- BaMgGa (space group P4/nmm, #129): r2SCAN mean atomic volume 31 Å³/atom